{"compound": "O vacancy near the interface of HfO2/SiO2 on Si(001) (model 2)", "system": "a-HfO2 region, 3.1 Å from interface 3 (second interface of SiO2 with HfO2), 3-fold coordinated to Hf", "method": "HSE06", "remark": "one site in one model; not converged with the cell's size; this method missed its lab check; includes rebonding", "mass-weighted displacement ΔQ between the charge states (+1/0) [amu^½ Å]": 22.1}
{"compound": "tungsten substituting for gallium together with added hydrogen near the amorphous HfO2/amorphous InGaZnO4 interface", "system": "1.4 angstroms inside the InGaZnO4 (amorphous) from interface 1", "method": "HISS", "remark": "one site in one model; one charge is only metastable; the glass itself may hold the carrier; includes a wider rearrangement of the stack; an unsure charge correction; not checked against measurements", "transition level above valence band of amorphous InGaZnO4 (+4/+3) [eV]": 4.38, "transition level above valence band of amorphous InGaZnO4 (+4/+2) [eV]": 3.76}
{"compound": "Pca2₁ Hf0.5Zr0.5O2 with 3.12% Ba on cation sites, compensated by vacancies on 1.56% of O sites", "system": "ε = -1% (biaxial), (111) film, Zr16Hf15BaO63 SQS supercell, uniform P reversal, oxygen moving across the cation planes via a Pbcm structure", "method": "r2SCAN", "remark": "the same calculation in r2SCAN+rVV10 missed its lab check; real films switch at far lower fields", "intrinsic coercive field from the path's steepest slope (forward) [MV/cm]": 17.7, "intrinsic coercive field from the path's steepest slope (backward) [MV/cm]": 16.8}
{"compound": "a-In–Ga–Zn–O with cation ratio In:Ga:Zn = 3:1:2", "system": "Zn atom (bonded to 4 O; 3.99 Å from the defect) at interstitial H (charge -1; as a hydroxyl; nearest metals Ga at 2.3 Å, Zn at 2.6 Å, In at 2.7 Å, Ga at 2.8 Å and In at 2.8 Å)", "method": "LAK on r2SCAN geometries", "remark": "such values missed their lab check; a learned potential made the glass; it may ionize in a larger cell; metals trap two of the electrons, and in HSE06 such forms are almost never as stable as charge +1", "quadrupole coupling C_Q of ⁶⁷Zn [MHz]": 14.1}
{"compound": "amorphous Ga-Zn oxide (Ga:Zn = 1:2)", "system": "O atom (bonded to 1 Ga and 2 Zn; to 1 Ga and 3 Zn without the defect; 3.39 Å from the defect) at an O vacancy with one H 3.9 Å away (charge -1; as H on metal; the missing O was bonded to 1 Ga and 3 Zn; the metals nearest to the vacant site are Zn at 1.5 Å, Zn at 1.6 Å, Zn at 1.8 Å, Zn at 2.0 Å and Zn at 3.3 Å)", "method": "HSE06 on r2SCAN geometries", "remark": "such values missed their lab check; a learned potential made the glass; metals trap two of the electrons, and in HSE06 such forms are almost never as stable as charge +1", "quadrupole coupling C_Q of ¹⁷O [MHz]": 5.06}
{"compound": "gas-phase ion-pair formation e⁻ + TeH(OtBu) → Te(OtBu)⁺ + H⁻ + e⁻", "method": "B2GP-PLYP-D3(BJ)//ωB97X-D3(BJ)", "remark": "not checked against measurements", "thermochemical threshold energy at 0 K [eV]": 9.83}
{"compound": "ZrSi2", "space_group": "Cmcm", "system": "Re migration by the vacancy mechanism, on Zr's site, paired with a vacancy of Zr, axes c < a < b", "method": "RPBE on r2SCAN geometries", "remark": "the same calculation in r2SCAN missed its lab check; an upper bound", "activation energy of diffusion at a fixed vacancy concentration [eV]": 3.45}
{"compound": "a-InGaO (In:Ga = 1:5)", "system": "O atom (neighbours Ga at 1.77 Å (which has 4 O), Ga at 1.80 Å (4 O); 2.2 Å from the defect) at an O vacancy (charge +2; the missing O was bonded to 1 In and 2 Ga; nearest metals Ga at 2.0 Å, In at 2.4 Å, Ga at 2.5 Å, Ga at 3.4 Å and Ga at 3.7 Å)", "method": "LAK with a full core hole on r2SCAN geometries", "remark": "such values missed their lab check; a learned potential made the glass; the structure isn't a minimum in HSE06; includes a lasting rearrangement of the glass", "shift of the onset of the O K-edge absorption (relative to the same atom without the defect) [eV]": -1.59, "shift of the centroid of the O K-edge absorption (relative to the same atom without the defect) [eV]": -0.64}
{"compound": "missing O atom near the interface of amorphous Al2O3 with amorphous SiO2", "system": "0.5 Å into the amorphous SiO2 from interface 1, total charge 0, reaction: the O vacancy + H2 → 2 H on its cations", "method": "HSE06", "remark": "one path at one site in one model; not checked against measurements", "forward barrier [eV]": 2.44, "reverse barrier [eV]": 2.76, "reaction energy (final less initial state) [eV]": -0.31}
{"compound": "unsupported (111) nanosheet comprising 5 cationic layers of orthorhombic Pca21-Hf0.5Zr0.5O2", "system": "2 × (F⁻ adsorbate on the positive side, substitutional F at an O site on the negative side) per 45 Å² cell, Hf and Zr occupying alternate planes, polar along c", "method": "r2SCAN+rVV10", "remark": "not checked against measurements; includes the effect of the field from its faces' net charge", "excess stress per face along the cell's 7.14 Å edge (positive if tensile) [N/m]": 3.39, "excess stress per face perpendicular to the cell's 7.14 Å edge (positive if tensile) [N/m]": 3.28, "magnitude of the shear excess stress per face along the cell's 7.14 Å edge [N/m]": 1.24}
{"compound": "otherwise clean InP(111)A-2×2", "system": "reaction CH3* → CH3(g) (desorption of a radical) at a surface In atom, an adjacent P free of adsorbates, cell area 1.80 nm²", "method": "HSE06-D3(BJ)//r2SCAN+rVV10", "remark": "not checked against measurements", "desorption energy [eV]": 0.96}
{"compound": "reaction Rh(EtCp)(chd)* → Rh(cyclo[CH2CHCHCHCHCH])(EtCp)* + H* on Rh(211) precovered with 7.3 CO per nm²", "system": "1.78 nm² cell, chd: 1,3-cyclohexadiene", "method": "r2SCAN+rVV10//rev-vdW-DF2", "remark": "the same calculation in rev-vdW-DF2 missed its lab check on clean surfaces' barriers; the barrier may be far too high, as the path may not begin at the reactant's lowest pose; the barrier may be too low, as DFT didn't follow the whole path; the slab's lower magnetic state isn't used; it binds differently on the clean surface", "energy of the transition state less that on the clean surface, both relative to the gas [eV]": 2.16}
{"compound": "interstitial O atom in the vicinity of the a-La2O3/a-SiO2 interface", "system": "4.4 Å from interface 1 in the amorphous La2O3 layer, with 2 La and 1 Si nearest neighbors at charge +2 versus 2 La and 1 Si at charge -2", "method": "HSE06", "remark": "one site in one model; includes a wider rearrangement of the stack; the defect moves or rebonds away from this site; not converged with the cell's size; its depth differs with its charge; this method missed its lab check", "effective correlation energy U (charge +1) [eV]": -1.19, "effective correlation energy U (charge 0) [eV]": 1.73}
{"compound": "gaseous LuF2", "system": "name: lutetium difluoride", "method": "G0W0@ωB97X-D3(BJ)//ωB97X-D3(BJ)", "remark": "not checked against measurements", "binding energy of occupied level 1 (counted from the highest, with levels of like energy grouped) [eV]": 7.2, "binding energy of occupied level 2 (counted from the highest, with levels of like energy grouped) [eV]": 13.7, "binding energy of occupied level 3 (counted from the highest, with levels of like energy grouped) [eV]": 14.1, "binding energy of occupied level 4 (counted from the highest, with levels of like energy grouped) [eV]": 14.4, "binding energy of occupied level 5 (counted from the highest, with levels of like energy grouped) [eV]": 14.8, "binding energy of occupied level 6 (counted from the highest, with levels of like energy grouped) [eV]": 17.1}
{"compound": "elementary step SiHCl3(ads) → SiCl3(ads) + H(ads) on Ni-terminated δ-Ni2Si(100) (cell axes b < a < c) at Ni precoverage of 22.9 nm⁻²", "system": "lateral cell area: 1.05 nm²", "method": "harmonic transition-state theory on optB88-vdW//rev-vdW-DF2", "remark": "the same calculation in rev-vdW-DF2 missed its lab check on clean surfaces' barriers; an adsorbed state may be short-lived; it may split as it lands; the saddle is mainly another motion than the bond's breaking; may be too fast, as any rise to the separated fragments isn't counted", "log10 of the forward rate constant in s⁻¹ (200 °C)": 12.3, "log10 of the forward rate constant in s⁻¹ (300 °C)": 12.3, "log10 of the forward rate constant in s⁻¹ (400 °C)": 12.3}
{"compound": "α-Ga2O3 (R-3c) with a 6.25% Ce fraction on the Ga sublattice (2.6×10²¹ cm⁻³)", "system": "neutral dopants on a regular lattice, r2SCAN cell of the dopant-free crystal, SOC off", "method": "LAK on r2SCAN geometries", "remark": "not checked against measurements; dopant states pin the Fermi level, so the carrier count is an estimate", "mean energy of the third-lowest majority-spin Ce f level in the conduction band (above the valence band edge) [eV]": 6.52, "bottom of the third-lowest majority-spin Ce f level in the conduction band (above the valence band edge) [eV]": 6.41, "top of the third-lowest majority-spin Ce f level in the conduction band (above the valence band edge) [eV]": 6.66, "filling of the third-lowest majority-spin Ce f level in the conduction band [%]": 0.0, "share on Ce of the third-lowest majority-spin Ce f level in the conduction band [%]": 91}
{"compound": "monoclinic HfO2", "space_group": "P21/c", "system": "Sn on Hf's site next to interstitial H, net spin 0 μB at charge -1 and 1 μB at charge -2, in a metastable form at charge -1", "method": "HSE06", "remark": "one charge is never the lowest (negative U); the pair isn't bound at some charges; such energies were too low in their lab check", "vertical photoionization energy (electron release from charge -2) [eV]": 2.21}
{"compound": "isolated Ni adatom on Au(111) under 3% biaxial tensile strain", "method": "r2SCAN+rVV10", "remark": "functionals disagree on its spin", "distance to the nearest Au atom (at its lowest site) [Å]": 2.46, "height above the clean surface's outermost atom (at its lowest site) [Å]": 1.53, "Bader charge (at its lowest site) [e]": 0.40, "magnitude of its Hirshfeld spin moment (at its lowest site) [μB]": 1.11, "energy in the hcp hollow less that in the fcc hollow [eV]": 0.062}
{"compound": "gas-phase ligand exchange MoCp2Cl2 + AlH3 → MoHCpCl2 + AlH2Cp", "method": "PBE0-D3(BJ)//ωB97X-D3(BJ)", "remark": "not checked against measurements; a lower saddle may exist", "transition-state enthalpy at 298 K (relative to the separated reactants, triplet path, step 2 of 2) [kJ/mol]": -12.8}
{"compound": "MgO", "space_group": "Fm-3m", "system": "Rh on Mg's site, in its lowest form at each charge", "method": "HSE06", "remark": "the supercell may bias an open shell's anisotropy; not checked against measurements", "change in formation energy at a hydrostatic volume change of -1.5% (charge 0) [meV]": 59, "change in formation energy at a hydrostatic volume change of +1.5% (charge 0) [meV]": -56, "change in formation energy at -2% biaxial strain in the (001) plane in the most favourable orientation (charge 0) [meV]": -45, "change in formation energy at +2% biaxial strain in the (001) plane in the most favourable orientation (charge 0) [meV]": -176, "change in formation energy at -1% strain under uniaxial stress along [110] in the most favourable orientation (charge 0) [meV]": -15, "change in formation energy at +1% strain under uniaxial stress along [110] in the most favourable orientation (charge 0) [meV]": -46}
{"compound": "reaction Ir(C2H4)2(acac)* → Ir(C2H4)(acac)* + C2H4* on Ir(211) precovered with 2.2 Si per nm²", "system": "1.82 nm² cell, acac: acetylacetonate", "method": "harmonic transition-state theory on rev-vdW-DF2", "remark": "this method missed its lab check on clean surfaces' barriers; only an estimate, as no saddle converged; may be too fast, as any rise to the separated fragments isn't counted", "log10 of the reaction probability per collision from the gas (300 °C)": 0.0}
{"compound": "bare rutile GeO2(110)", "system": "ordered monolayer of the carboxylic acid C9H18O2 (R-COOH → RCOO* + H*, R = octyl, H* on a surface anion), 4.2 molecules per nm², 3 per cell", "method": "rev-vdW-DF2", "remark": "not checked against measurements; sensitive to the slab's thickness; protons moved, so the layer isn't quite the equation's product", "reaction energy per molecule (from the uncoated surface and the gas, negative if favourable) [eV]": -2.34, "reaction energy per area (from the uncoated surface and the gas, negative if favourable) [eV/nm²]": -9.8}
{"compound": "a single In adatom at a close-packed step of Ta(110)", "method": "transition-state theory on RPBE with PBEsol's prefactor", "remark": "the same calculation in r2SCAN+rVV10 missed its lab check on barriers", "rate per path of descending the step by a hop (25 °C) [s⁻¹]": 28000, "rate per path of descending the step by a hop (100 °C) [s⁻¹]": 1e+06, "rate per path of descending the step by a hop (250 °C) [s⁻¹]": 5.9e+07, "rate per path of descending the step by a hop (400 °C) [s⁻¹]": 5.7e+08}
{"compound": "reactant complex of the gas-phase oxidative addition Cu(hfac) + CH3OH → CuH(CH3O)(hfac)", "system": "singlet; hfac: hexafluoroacetylacetonate", "method": "PW6B95-D3(BJ)//ωB97X-D3(BJ)", "remark": "not checked against measurements", "enthalpy at 298 K relative to the separated reactants [kJ/mol]": -86.0}